Crystal; Symmetry; Theory; Formation energy from the elements [eV per atom]
SrCuBiS3; Cmcm; r2SCAN; -1.07
Ta4AuIn3; P4/mmm; r2SCAN; 0.10